DFT results

At the r²SCAN level, Ru₂IrNiSi₈ [#10] shows a mean distance from the Ir site to its 8 nearest neighbours of 2.457 Å.
According to PBE, RuIr₂NiSi₈ [#8] has a mean distance from the Ir site to its 8 nearest neighbours of 2.476 Å.